Calculated properties

r²SCAN predicts that LaPdAu₁₁ (space group C2/m) has a resistivity times mean free path along worst axis of 29.4 ×10⁻¹⁶ Ω m².
r²SCAN gives LaCu₄Ga₈ (space group I4/mmm) a resistivity times mean free path along worst axis of 15.1 ×10⁻¹⁶ Ω m².
r²SCAN predicts that Rh₆AuZn₅ (space group Immm) has a resistivity times mean free path along worst axis of 13.9 ×10⁻¹⁶ Ω m².
r²SCAN gives Y₂RuGe (space group Amm2) a resistivity times mean free path along worst axis of 39.1 ×10⁻¹⁶ Ω m².